Relaxed structures from a DFT study of an Al vacancy near the interface of Si3N4 on the polar faces of Al0.25Ga0.75N

They can include metastable forms and reference structures, such as a clean host or a free molecule. Learned potentials proposed many of the starting structures, and made any amorphous part.

A periodic cell (Al19Ga55H21N146Si50, charge +4, net moment 1 μB), relaxed in r2SCAN:
291
Lattice="11.4786 0 0 -0.4415 11.4701 0 -0.3003 -0.2072 23.7841" pbc="T T T"
H 7.27 10.303 0.014
N 10.198 1.207 0.472
N 0.055 6.651 0.531
N 9.184 4.413 0.682
N 7.015 1.989 0.823
N 3.85 2.717 0.833
N 6.113 5.031 0.781
N 2.144 8.908 0.817
N 10.572 9.69 0.8
N 4.316 11.091 0.772
N 0.758 3.536 0.863
N 8.311 7.355 0.93
N 5.26 8.05 0.902
N 1.652 0.417 0.97
N 3.128 5.822 0.977
N 7.473 10.421 0.998
Ga 8.767 2.51 1.229
Al 0.401 1.659 1.295
Ga 10.94 4.931 1.349
Ga 10.142 7.874 1.311
Al 9.252 10.966 1.284
Ga 6.548 0.274 1.405
Ga 3.383 0.893 1.419
Ga 5.706 3.199 1.388
Ga 2.623 4.11 1.388
Al 4.802 6.283 1.443
Ga 1.802 7.07 1.354
Al 0.849 10.178 1.391
Ga 7.856 5.561 1.471
Ga 7.003 8.631 1.527
Ga 3.918 9.336 1.474
N 9.234 10.94 3.216
N 0.357 1.743 3.27
N 8.815 2.54 3.291
N 10.982 4.881 3.298
N 1.765 7.123 3.343
N 10.111 7.848 3.268
N 0.87 10.073 3.314
N 6.54 0.21 3.365
N 3.502 0.958 3.38
N 5.671 3.329 3.363
N 2.593 4.06 3.417
N 7.88 5.521 3.425
N 4.863 6.328 3.375
N 6.969 8.608 3.444
N 3.917 9.326 3.407
Ga 0.808 3.541 3.554
Ga 1.705 0.429 3.865
Ga 10.085 1.226 3.912
Ga 7.008 2.015 3.891
Al 3.067 5.858 3.865
Ga 10.552 9.644 3.908
Ga 7.461 10.429 3.939
Ga 3.925 2.741 3.958
Ga 9.282 4.288 3.98
Al 6.12 5.055 3.977
Ga -0.003 6.654 4.023
Ga 8.359 7.349 3.965
Al 5.237 8.088 3.993
Al 2.158 8.859 3.974
Ga 4.359 11.14 4.012
N 3.032 5.87 5.821
N 1.706 0.461 5.865
N 10.072 1.207 5.882
N 6.985 1.95 5.887
N 3.905 2.743 5.917
N 6.15 5.034 5.874
N 0.027 6.72 5.891
N 8.349 7.357 5.914
N 5.208 8.142 5.882
N 2.209 8.872 5.884
N 10.528 9.681 5.869
N 7.406 10.451 5.906
N 4.365 11.143 5.975
N 9.392 4.269 6.078
Al 6.532 0.197 6.524
Ga 5.714 3.254 6.539
Ga 7.885 5.607 6.547
Ga 4.83 6.362 6.51
Al 1.706 7.113 6.45
Ga 10.15 7.854 6.483
Ga 6.987 8.641 6.497
Al 3.91 9.378 6.512
Ga 0.839 10.079 6.523
Ga 9.171 10.852 6.537
Ga 3.46 0.95 6.568
Ga 8.716 2.385 6.56
Ga 2.895 4.174 6.587
Ga 0.289 1.385 6.65
N 10.656 4.227 6.721
N 10.713 4.398 7.984
N 6.511 0.197 8.428
N 2.58 4.007 8.449
N 1.736 7.093 8.363
N 10.066 7.929 8.45
N 6.929 8.62 8.443
N 3.922 9.326 8.405
N 3.401 0.99 8.524
N 0.387 1.642 8.524
N 8.688 2.442 8.471
N 5.596 3.277 8.492
N 7.756 5.574 8.456
N 4.791 6.31 8.472
N 0.833 10.171 8.506
N 9.184 10.907 8.488
Ga 0.839 3.448 9.05
Ga 9.013 4.266 9.025
Ga 8.287 7.372 9.033
Al 5.211 8.088 9.037
Ga 6.912 1.958 9.121
Al 3.885 2.721 9.12
Al 6.05 5.03 9.073
Ga 3.005 5.834 9.12
Ga 0.013 6.891 9.062
Ga 2.18 8.885 9.12
Ga 7.399 10.395 9.097
Ga 4.3 11.12 9.078
Al 1.726 0.406 9.193
Ga 10.024 1.202 9.157
Ga 10.536 9.724 9.205
N 9.179 4.301 10.91
N -0.034 6.629 10.916
N 8.324 7.375 10.927
N 5.19 8.075 10.917
N 3.876 2.751 11.007
N 0.787 3.5 11.024
N 6.103 4.986 10.958
N 7.414 10.403 11.049
N 4.242 11.039 11.011
N 1.661 0.437 11.09
N 10.049 1.281 11.07
N 7.011 1.972 11.072
N 2.948 5.82 11.051
N 2.163 8.791 11.075
N 10.541 9.747 11.207
Ga 10.937 4.856 11.505
Ga 6.446 0.151 11.606
Al 0.337 1.704 11.634
Al 8.762 2.566 11.587
Ga 7.836 5.621 11.591
Ga 4.773 6.27 11.575
Ga 10.059 7.905 11.618
Ga 6.96 8.592 11.575
Al 3.913 9.258 11.625
Ga 3.449 0.941 11.734
Ga 5.647 3.217 11.653
Al 1.664 7.061 11.691
Ga 2.589 4.034 11.765
Ga 9.106 11.008 11.796
Ga 0.925 10.098 11.891
H 0.273 1.618 13.214
H 3.632 1.102 13.294
N 6.099 0.009 13.432
N 8.927 2.946 13.377
N 10.774 5.195 13.419
N 8.052 5.764 13.493
N 4.971 6.11 13.466
N 1.386 7.127 13.548
N 9.976 7.808 13.493
N 6.96 8.274 13.45
N 4.041 8.691 13.558
N 2.965 4.22 13.684
N 9.036 -0.016 13.798
N 5.573 3.132 13.752
N 1.548 9.814 13.807
H 6.552 3.387 13.947
H -0.043 4.526 13.852
Si 9.128 4.563 13.938
Si 8.376 7.412 14.018
H 4.241 9.624 13.959
Si -0.231 6.834 14.122
Si 5.47 7.626 14.059
Si 4.582 4.651 14.238
H 0.44 2.688 14.298
Si 2.369 8.336 14.329
H 9.338 10.967 14.366
Si 5.659 1.339 14.47
Si 6.972 11.166 14.489
Si 8.853 1.72 14.564
N 0.525 3.433 15.003
Si 0.885 10.608 15.104
N 7.286 1.375 15.154
Si 2.12 3.956 15.162
N 1.529 0.817 15.358
N 10.662 10.665 15.523
N 9.184 4.33 15.602
N 8.452 7.855 15.713
N 4.662 0.515 15.762
N 10.102 1.851 15.758
N 3.305 2.804 15.776
N 5.677 7.656 15.761
N 6.58 10.174 15.79
N -0.398 6.792 15.864
Si 10.595 3.476 16.043
N 4.722 4.846 15.956
N 2.798 8.05 16.009
Si -0.103 0.819 16.136
Si 3.024 1.177 16.126
H 9.002 5.119 16.21
N 1.946 5.295 16.26
Si 7.028 8.587 16.308
N 1.275 10.032 16.736
Si 9.794 7.591 16.755
Si 4.363 7.95 16.756
Si 5.273 10.879 16.787
H 6.458 2.093 16.946
Si 4.579 3.377 16.875
Si 0.48 5.773 17.02
Si 3.441 5.427 17.065
Si -0.376 10.206 17.147
N 4.229 9.602 17.369
N 11.072 4.224 17.475
Si 2.495 9.183 17.456
N 5.715 2.38 17.59
H 6.807 6.049 17.7
N 2.597 1.364 17.779
N 10.29 8.926 17.788
N -0.135 0.329 17.857
N 9.396 6.441 17.948
N 6.854 0.13 18.029
N 3.49 4.011 18.047
N 4.058 6.721 17.96
N 7.077 8.772 18.013
H 1.929 0.677 18.11
N 0.597 6.765 18.445
H 8.743 2.151 18.515
Si 7.925 5.999 18.656
Si 7.374 10.367 18.737
Si 2.664 2.735 18.808
Si 10.062 3.896 18.921
Si 5.927 1.277 19.027
N 9.647 2.216 18.977
N 8.358 4.435 19.202
Si 10.562 6.523 19.236
N 2.106 8.863 19.184
Si 10.361 0.694 19.274
N 8.98 10.683 19.354
Si 10.108 9.308 19.496
Si 6.502 8.134 19.581
Si 4.275 6.299 19.69
N 4.984 -0.053 19.811
N 1.296 3.037 19.829
Si 1.604 7.282 19.789
N 10.933 4.989 19.944
N 3.816 2.316 19.979
N 5.419 4.912 20.012
N 2.562 5.867 20.12
N 7.498 6.869 20.112
N 4.892 7.937 20.133
N 6.402 2.485 20.239
N 9.894 7.784 20.178
N 6.643 9.764 20.176
Si 7.118 4.05 20.297
N 2.141 0.336 20.351
Si 1.716 10.078 20.428
Si 1.129 4.667 20.474
N -0.028 9.898 20.45
Si 3.774 0.747 20.647
Si 4.899 3.38 20.621
Si 4.784 9.745 20.66
Si 1.124 1.603 20.913
N 10.986 0.947 20.996
H -0.393 10.701 20.977
Si 8.691 7.39 21.333
N 0.705 7.381 21.408
H 0.17 8.251 21.37
N 3.136 9.895 21.526
Si 7.262 10.105 21.773
N 8.365 0.299 22.008
N 7.351 4.328 22.038
N 0.786 4.842 22.195
N 9.549 6.042 22.224
N 8.207 8.76 22.193
H 7.554 0.853 22.31
N 4.073 0.952 22.328
Si 9.803 1.269 22.348
N 4.515 3.659 22.279
N 5.533 10.157 22.265
N 1.663 2.3 22.41
N 10.114 3.048 22.388
H 5.476 6.152 22.408
Si -0.16 6.257 22.486
Si 8.96 4.42 22.68
Si 5.778 4.762 22.802
Si 4.052 10.835 22.801
Si 3.431 2.42 22.888
Si 0.37 3.362 22.897
H 1.92 8.686 23.579
H 10.217 9.456 23.559
H 7.939 7.271 23.699
H 4.992 7.899 23.664

A periodic cell (Al19Ga55H21N146Si50, charge +3), relaxed in r2SCAN:
291
Lattice="11.4786 0 0 -0.4415 11.4701 0 -0.3003 -0.2072 23.7841" pbc="T T T"
H 7.252 10.299 0.013
N 10.183 1.176 0.458
N 0.028 6.622 0.55
N 9.15 4.395 0.668
N 6.973 1.969 0.777
N 3.823 2.705 0.83
N 6.073 5.023 0.757
N 2.116 8.873 0.848
N 10.554 9.652 0.831
N 4.292 11.067 0.772
N 0.731 3.511 0.863
N 8.307 7.365 0.926
N 5.238 8.035 0.902
N 1.634 0.388 0.972
N 3.086 5.809 1.029
N 7.455 10.41 0.998
Ga 8.729 2.477 1.203
Al 0.38 1.633 1.282
Ga 10.901 4.892 1.345
Al 9.235 10.943 1.286
Ga 6.524 0.264 1.396
Ga 3.366 0.877 1.41
Ga 5.686 3.187 1.371
Ga 2.591 4.083 1.396
Ga 7.817 5.566 1.424
Al 4.774 6.269 1.443
Ga 1.754 7.042 1.385
Ga 10.135 7.835 1.35
Al 0.828 10.156 1.402
Ga 6.982 8.621 1.527
Ga 3.897 9.319 1.477
N 8.78 2.48 3.215
N 9.225 10.9 3.224
N 0.338 1.708 3.257
N 5.648 3.313 3.347
N 10.923 4.824 3.295
N 7.809 5.54 3.345
N 10.118 7.789 3.345
N 0.848 10.052 3.326
N 6.516 0.186 3.355
N 3.483 0.941 3.375
N 2.553 4.039 3.433
N 4.82 6.325 3.373
N 1.699 7.088 3.42
N 6.947 8.596 3.444
N 3.883 9.304 3.414
Ga 0.767 3.503 3.552
Ga 1.689 0.413 3.864
Ga 10.058 1.21 3.896
Ga 6.987 1.993 3.897
Al 3.045 5.832 3.877
Ga 10.539 9.615 3.923
Ga 7.442 10.415 3.94
Ga 3.908 2.727 3.955
Ga 9.149 4.248 3.966
Al 6.084 5.048 3.959
Ga -0.044 6.526 4.025
Ga 8.319 7.316 3.965
Al 5.215 8.075 3.994
Al 2.13 8.842 3.982
Ga 4.341 11.127 4.011
N 9.116 4.234 5.837
N 3.02 5.868 5.836
N 1.703 0.445 5.867
N 10.076 1.197 5.865
N 6.969 1.916 5.88
N 3.893 2.737 5.91
N 6.078 5.046 5.853
N 8.336 7.343 5.914
N 5.194 8.147 5.882
N 2.168 8.849 5.893
N 10.543 9.609 5.89
N 7.412 10.44 5.905
N 4.355 11.131 5.972
N -0.003 6.434 6.119
Al 6.538 0.198 6.518
Ga 8.747 2.519 6.465
Ga 5.727 3.248 6.512
Ga 7.897 5.517 6.451
Ga 4.837 6.362 6.513
Al 1.817 7.13 6.536
Ga 6.979 8.636 6.501
Al 3.907 9.382 6.522
Ga 9.172 10.861 6.538
Ga 3.464 0.953 6.57
Ga 0.285 1.389 6.638
Ga 2.898 4.164 6.601
Ga 10.055 7.869 6.588
Ga 0.835 10.094 6.559
N 0.051 5.15 6.747
N -0.13 5.079 8.005
N 6.542 0.218 8.424
N 8.759 2.498 8.424
N 7.808 5.59 8.408
N 1.783 7.166 8.399
N 6.949 8.641 8.444
N 3.938 9.358 8.408
N 3.429 1.019 8.521
N 0.412 1.726 8.496
N 5.644 3.297 8.474
N 2.663 4.035 8.471
N 4.829 6.344 8.47
N 10.083 7.98 8.502
N 0.847 10.218 8.52
N 9.213 10.944 8.484
Ga 0.002 6.8 9.041
Ga 8.301 7.388 9.042
Al 5.23 8.121 9.046
Ga 10.056 1.246 9.139
Ga 6.957 1.98 9.099
Al 3.94 2.748 9.128
Ga 0.914 3.512 9.067
Ga 8.929 4.253 9.068
Al 6.078 5.054 9.055
Ga 3.046 5.875 9.136
Ga 7.427 10.419 9.102
Ga 4.326 11.148 9.083
Al 1.751 0.457 9.193
Ga 2.194 8.925 9.151
Ga 10.555 9.754 9.233
N 9.217 4.327 10.912
N 6.138 5.011 10.939
N -0.007 6.661 10.924
N 8.345 7.397 10.932
N 5.212 8.107 10.922
N 3.913 2.779 11.004
N 0.819 3.53 11.026
N 2.975 5.861 11.048
N 4.267 11.07 11.01
N 1.685 0.473 11.082
N 10.077 1.306 11.054
N 7.048 1.999 11.053
N 2.188 8.833 11.092
N 7.438 10.429 11.051
N 10.562 9.778 11.225
Ga 10.983 4.892 11.517
Ga 6.469 0.183 11.612
Al 0.362 1.734 11.633
Al 8.793 2.579 11.593
Ga 7.851 5.654 11.608
Ga 4.8 6.294 11.582
Ga 10.094 7.924 11.623
Ga 6.982 8.617 11.587
Al 3.939 9.29 11.644
Ga 3.474 0.98 11.736
Ga 5.679 3.242 11.664
Al 1.683 7.095 11.696
Ga 2.622 4.075 11.791
Ga 9.128 11.037 11.807
Ga 0.95 10.134 11.911
H 0.276 1.608 13.206
H 3.64 1.121 13.296
N 6.1 0.035 13.432
N 8.949 2.96 13.377
N 10.805 5.202 13.428
N 8.084 5.777 13.496
N 5.015 6.118 13.461
N 1.395 7.165 13.546
N 9.997 7.821 13.498
N 6.982 8.286 13.455
N 4.062 8.707 13.566
N 5.583 3.153 13.73
N 2.95 4.286 13.652
N 9.036 0.005 13.801
N 1.575 9.843 13.815
H -0.011 4.533 13.868
Si 9.158 4.575 13.942
H 6.552 3.412 13.956
Si 8.399 7.427 14.022
H 4.262 9.635 13.98
Si -0.207 6.847 14.129
Si 5.49 7.629 14.063
Si 4.554 4.666 14.226
H 0.45 2.667 14.304
Si 2.385 8.353 14.332
H 9.335 10.986 14.371
Si 5.629 1.36 14.486
Si 6.966 11.192 14.497
Si 8.851 1.74 14.574
N 0.55 3.416 14.999
Si 2.174 3.91 15.128
Si 0.893 10.616 15.115
N 7.28 1.398 15.156
N 1.522 0.819 15.369
N 10.665 10.656 15.526
N 9.211 4.329 15.601
N 3.375 2.748 15.702
N 8.465 7.861 15.718
N 4.664 0.477 15.772
N 10.107 1.849 15.761
N 5.688 7.661 15.765
N 6.59 10.182 15.789
N 4.708 4.844 15.949
N -0.385 6.789 15.869
Si 10.625 3.468 16.038
N 2.805 8.053 16.009
Si -0.099 0.813 16.143
Si 3.021 1.189 16.142
H 9.029 5.11 16.219
N 1.952 5.266 16.245
Si 7.036 8.594 16.306
N 1.279 10.027 16.746
Si 4.538 3.351 16.849
Si 9.805 7.584 16.758
Si 4.368 7.935 16.76
Si 5.268 10.868 16.788
H 6.439 2.089 16.95
Si 0.502 5.754 17.014
Si 3.44 5.401 17.062
Si -0.374 10.198 17.15
N 4.239 9.583 17.388
N 11.078 4.212 17.48
Si 2.503 9.174 17.459
N 5.696 2.375 17.592
H 6.805 6.045 17.696
N 2.587 1.359 17.788
N 10.297 8.915 17.795
N -0.15 0.317 17.859
N 9.396 6.43 17.944
N 6.851 0.123 18.035
N 4.049 6.707 17.96
N 7.08 8.768 18.014
N 3.486 4.009 18.058
H 2.033 0.619 18.191
N 0.602 6.748 18.448
H 8.736 2.144 18.513
Si 7.923 5.992 18.652
Si 7.369 10.36 18.741
Si 2.661 2.736 18.796
Si 10.059 3.886 18.917
Si 5.914 1.275 19.017
N 9.638 2.206 18.98
N 8.351 4.428 19.202
Si 10.562 6.511 19.23
N 2.101 8.852 19.191
Si 10.352 0.682 19.269
N 8.974 10.668 19.362
Si 10.106 9.295 19.5
Si 6.495 8.123 19.575
Si 4.267 6.281 19.683
N 4.974 -0.065 19.816
N 1.29 3.028 19.834
Si 1.602 7.27 19.796
N 10.926 4.979 19.948
N 3.795 2.304 19.989
N 5.417 4.905 20.03
N 2.558 5.861 20.14
N 7.492 6.861 20.107
N 4.887 7.924 20.131
N 6.39 2.476 20.24
N 9.895 7.769 20.177
N 6.634 9.752 20.177
Si 7.098 4.045 20.287
N 2.132 0.318 20.366
Si 1.707 10.063 20.437
Si 1.125 4.657 20.474
N -0.035 9.884 20.461
Si 3.765 0.74 20.647
Si 4.884 3.37 20.61
Si 4.775 9.73 20.656
Si 1.116 1.593 20.905
N 10.976 0.935 20.993
H -0.397 10.694 20.978
Si 8.685 7.378 21.323
N 0.7 7.372 21.427
H 0.157 8.236 21.381
N 3.128 9.871 21.534
Si 7.253 10.09 21.771
N 8.351 0.285 21.998
N 7.334 4.323 22.032
N 0.773 4.827 22.203
N 9.538 6.03 22.226
N 8.203 8.747 22.195
H 7.537 0.846 22.275
N 4.059 0.935 22.335
Si 9.791 1.249 22.336
N 4.49 3.649 22.271
N 5.524 10.14 22.27
N 1.644 2.281 22.414
N 10.097 3.032 22.386
H 5.453 6.153 22.398
Si -0.174 6.242 22.484
Si 8.941 4.406 22.67
Si 5.75 4.757 22.777
Si 4.039 10.816 22.797
Si 3.412 2.406 22.88
Si 0.351 3.345 22.892
H 1.883 8.632 23.609
H 10.188 9.396 23.59
H 7.973 7.34 23.698
H 4.972 7.889 23.665

A periodic cell (Al19Ga55H21N146Si50, charge +1, net moment 2 μB), relaxed in r2SCAN:
291
Lattice="11.4786 0 0 -0.4415 11.4701 0 -0.3003 -0.2072 23.7841" pbc="T T T"
H 7.262 10.28 0.016
N 10.187 1.169 0.463
N 0.027 6.597 0.567
N 9.162 4.39 0.686
N 6.969 1.96 0.766
N 3.815 2.699 0.838
N 0.733 3.496 0.848
N 6.072 5.013 0.767
N 10.551 9.635 0.841
N 4.288 11.055 0.772
N 8.306 7.357 0.933
N 5.232 8.02 0.911
N 2.11 8.857 0.86
N 1.626 0.381 0.957
N 3.075 5.784 1.014
N 7.456 10.399 1
Ga 8.723 2.47 1.224
Al 0.387 1.642 1.321
Al 9.239 10.933 1.303
Ga 6.525 0.256 1.407
Ga 3.354 0.869 1.425
Ga 5.679 3.173 1.388
Ga 10.929 4.843 1.414
Ga 7.82 5.557 1.44
Ga 1.753 7.021 1.416
Ga 10.14 7.813 1.377
Al 0.826 10.15 1.415
Ga 2.559 4.064 1.452
Al 4.755 6.251 1.459
Ga 6.977 8.61 1.542
Ga 3.89 9.307 1.49
N 8.775 2.469 3.219
N 9.223 10.888 3.23
N 0.346 1.698 3.26
N 0.847 10.038 3.329
N 6.514 0.177 3.357
N 3.482 0.931 3.377
N 5.646 3.302 3.35
N 2.549 4.027 3.437
N 10.949 4.779 3.354
N 7.803 5.533 3.351
N 4.806 6.313 3.379
N 1.687 7.07 3.435
N 10.117 7.769 3.357
N 3.875 9.292 3.42
N 6.937 8.589 3.453
Ga 1.685 0.4 3.897
Ga 10.067 1.203 3.913
Ga 6.985 1.986 3.92
Ga 0.781 3.452 3.882
Al 3.032 5.813 3.921
Ga 10.539 9.601 3.941
Ga 3.901 2.722 3.98
Ga 9.15 4.238 3.988
Al 6.076 5.04 3.971
Ga 8.313 7.309 3.983
Al 5.205 8.061 4.012
Al 2.12 8.825 4.006
Ga 7.442 10.41 3.959
Ga 4.337 11.117 4.023
Ga -0.055 6.496 4.082
N 9.064 4.228 5.844
N 1.699 0.428 5.875
N 10.098 1.21 5.867
N 6.946 1.916 5.886
N 3.872 2.742 5.923
N 6.055 5.045 5.853
N 2.986 5.841 5.853
N 8.318 7.348 5.919
N 5.179 8.129 5.894
N 2.154 8.835 5.91
N 10.538 9.597 5.896
N 7.42 10.446 5.914
N 4.356 11.117 5.977
N -0.023 6.438 6.174
Al 6.537 0.199 6.525
Ga 0.372 1.658 6.524
Ga 8.74 2.506 6.47
Ga 5.683 3.255 6.517
Ga 2.638 4.088 6.543
Ga 7.865 5.523 6.462
Ga 4.786 6.326 6.524
Ga 6.969 8.638 6.505
Al 3.892 9.368 6.529
Ga 9.205 10.891 6.537
Ga 3.455 0.952 6.559
Al 1.777 7.103 6.554
Ga 10.055 7.845 6.596
Ga 0.822 10.117 6.565
N 0.048 5.122 6.816
N 11.119 5.004 8.186
N 6.549 0.239 8.428
N 8.779 2.533 8.419
N 7.826 5.596 8.409
N 1.776 7.158 8.419
N 6.949 8.653 8.448
N 3.939 9.361 8.415
N 3.433 1.025 8.514
N 0.427 1.761 8.472
N 5.643 3.305 8.475
N 2.637 4.039 8.466
N 4.838 6.34 8.48
N 10.098 7.975 8.513
N 0.851 10.226 8.527
N 9.22 10.95 8.483
Ga 9.217 4.363 8.883
Al 6.121 5.052 9.043
Ga 8.307 7.388 9.026
Al 5.232 8.119 9.039
Ga 10.087 1.272 9.085
Ga 6.998 2.025 9.076
Al 3.925 2.77 9.098
Ga 0.873 3.568 9.076
Ga 3.048 5.856 9.116
Ga 0.001 6.749 9.055
Ga 2.187 8.919 9.143
Ga 7.435 10.434 9.086
Ga 4.33 11.162 9.069
Al 1.735 0.488 9.158
Ga 10.56 9.752 9.216
N 9.256 4.351 10.837
N 6.152 5.023 10.933
N 8.355 7.414 10.925
N 5.221 8.115 10.922
N 10.091 1.323 11.023
N 7.062 2.013 11.043
N 3.919 2.793 10.99
N 2.986 5.869 11.046
N 0.004 6.684 10.951
N 7.444 10.438 11.043
N 4.277 11.081 11.004
N 1.695 0.49 11.072
N 0.83 3.54 11.061
N 2.197 8.845 11.096
N 10.57 9.792 11.221
Al 8.816 2.622 11.525
Ga 10.988 4.904 11.51
Ga 7.896 5.64 11.545
Ga 6.482 0.201 11.588
Al 0.366 1.748 11.622
Ga 5.69 3.254 11.629
Ga 4.813 6.296 11.564
Ga 10.104 7.94 11.614
Ga 6.993 8.625 11.572
Al 3.948 9.302 11.626
Ga 3.485 0.997 11.707
Al 1.694 7.104 11.69
Ga 2.623 4.083 11.776
Ga 9.139 11.062 11.762
Ga 0.956 10.153 11.883
H 0.263 1.584 13.2
H 3.692 1.142 13.28
N 8.964 2.971 13.339
N 6.103 0.033 13.416
N 10.812 5.218 13.431
N 8.095 5.783 13.462
N 5.017 6.126 13.456
N 10.003 7.835 13.499
N 6.986 8.296 13.452
N 2.955 4.292 13.65
N 1.405 7.173 13.551
N 4.067 8.716 13.563
N 5.583 3.161 13.719
N 9.035 0.019 13.784
N 1.582 9.854 13.815
H 6.553 3.417 13.939
H -0.001 4.549 13.858
Si 9.164 4.583 13.914
Si 8.402 7.427 14.001
Si 5.495 7.636 14.049
H 4.272 9.645 13.969
Si -0.203 6.858 14.119
Si 4.559 4.672 14.212
H 0.451 2.673 14.288
Si 2.391 8.365 14.323
H 9.334 10.998 14.342
Si 5.622 1.365 14.452
Si 8.852 1.751 14.534
Si 6.969 11.204 14.48
N 0.554 3.414 14.994
N 7.279 1.412 15.131
Si 2.176 3.914 15.118
Si 0.895 10.619 15.111
N 1.522 0.821 15.37
N 10.667 10.659 15.524
N 9.207 4.331 15.579
N 10.102 1.853 15.743
N 3.373 2.752 15.701
N 8.464 7.857 15.71
N 4.667 0.482 15.763
N 5.689 7.67 15.758
N 6.597 10.194 15.782
N 4.71 4.848 15.944
N -0.382 6.795 15.867
Si 10.62 3.472 16.019
N 2.808 8.058 16.009
Si -0.105 0.819 16.131
Si 3.023 1.191 16.136
H 9.023 5.115 16.191
N 1.952 5.266 16.246
Si 7.04 8.601 16.293
Si 9.804 7.586 16.749
N 1.279 10.033 16.749
Si 4.54 3.355 16.84
Si 4.372 7.941 16.754
Si 5.271 10.876 16.776
H 6.434 2.086 16.936
Si 0.5 5.757 17.007
Si 3.443 5.404 17.055
Si -0.375 10.205 17.147
N 4.243 9.59 17.384
N 11.069 4.214 17.467
Si 2.505 9.177 17.453
N 5.698 2.378 17.585
H 6.806 6.048 17.693
N 2.594 1.361 17.784
N 10.296 8.919 17.79
N -0.155 0.324 17.854
N 9.396 6.435 17.941
N 6.852 0.13 18.032
N 4.054 6.71 17.955
N 7.082 8.774 18.006
N 3.491 4.012 18.055
H 2.039 0.621 18.188
N 0.602 6.748 18.447
H 8.738 2.143 18.501
Si 7.924 5.994 18.648
Si 7.369 10.365 18.736
Si 2.668 2.738 18.792
Si 10.056 3.888 18.907
Si 5.913 1.282 19.013
N 9.635 2.208 18.976
N 8.35 4.431 19.2
Si 10.562 6.511 19.227
N 2.103 8.851 19.189
Si 10.353 0.686 19.27
N 8.975 10.672 19.359
Si 10.107 9.296 19.495
Si 6.498 8.128 19.57
Si 4.27 6.282 19.678
N 4.976 -0.06 19.813
N 1.294 3.029 19.827
Si 1.6 7.27 19.798
N 10.924 4.977 19.938
N 3.803 2.305 19.983
N 5.418 4.907 20.028
N 2.56 5.863 20.137
N 7.495 6.865 20.102
N 4.891 7.927 20.126
N 6.393 2.48 20.238
N 9.898 7.77 20.174
N 6.636 9.756 20.173
Si 7.103 4.049 20.296
N 2.135 0.32 20.361
Si 1.711 10.064 20.433
Si 1.12 4.654 20.474
N -0.033 9.887 20.453
Si 3.768 0.742 20.65
Si 4.887 3.372 20.615
Si 4.777 9.736 20.654
Si 1.119 1.595 20.904
N 10.979 0.936 20.991
H -0.394 10.698 20.97
Si 8.689 7.376 21.325
N 0.698 7.367 21.432
H 0.154 8.229 21.388
N 3.13 9.873 21.528
Si 7.253 10.093 21.772
N 8.354 0.284 22.003
N 7.339 4.323 22.04
N 0.769 4.822 22.195
N 9.54 6.028 22.228
N 8.203 8.748 22.184
H 7.546 0.836 22.316
N 4.059 0.934 22.334
N 4.493 3.644 22.273
N 5.524 10.143 22.263
Si 9.796 1.246 22.359
N 1.651 2.284 22.403
N 10.098 3.029 22.385
H 5.456 6.141 22.402
Si -0.171 6.234 22.509
Si 8.948 4.401 22.692
Si 5.752 4.748 22.795
Si 4.038 10.816 22.804
Si 3.41 2.405 22.895
Si 0.355 3.341 22.898
H 1.875 8.606 23.621
H 10.185 9.378 23.601
H 7.976 7.327 23.707
H 4.965 7.869 23.674
